MnP-type palladium monogermanide, 5 GPa
functional: PBEsol
density of states within about 0.2 eV of the Fermi level: 0.231 states/eV per atom

SrCu2GeSb2 (P-3m1), +2% biaxial strain in the (0001) plane
functional: vdW-DF-C09
density of states within about 0.2 eV of the Fermi level: 0.138 states/eV per atom

monoclinic ordered Zr0.5Ti0.5Te2 (P2/m, No. 10), under biaxial strain of +1.2% in the (100) plane
functional: LDA
remark: doubtful: the average over energy may be far from the value at the Fermi level itself, and can even change the other way
density of states within about 0.2 eV of the Fermi level: 0.388 states/eV per atom

monoclinic Ta2ReS6 (Cm, No. 8)
functional: rVV10
density of states within about 0.2 eV of the Fermi level: 0.400 states/eV per atom
shear modulus (Hill average): 33.26 GPa
Young's modulus (Hill average): 83.38 GPa
Poisson's ratio (Hill average): 0.254

hexagonal TmZnSn (P63/mmc, No. 194), lattice parameters set to TmZnAl values
functional: PBEsol
density of states within about 0.2 eV of the Fermi level: 2.825 states/eV per atom
spin polarisation near the Fermi level: -89.42 %
largest spin moment on one atom: 1.300 μB

hexagonal Sc2NbB6 (P6/mmm, No. 191)
functional: HSE06
density of states within about 0.2 eV of the Fermi level: 0.135 states/eV per atom

hexagonal Mg3Y3PtCu2 (P-62m, No. 189), 8 GPa
functional: r2SCAN
density of states within about 0.2 eV of the Fermi level: 0.917 states/eV per atom

tetragonal ordered LuIn0.5Ga0.5 (P4/mmm, No. 123)
functional: PBEsol+SOC
remark: doubtful
density of states within about 0.2 eV of the Fermi level: 0.579 states/eV per atom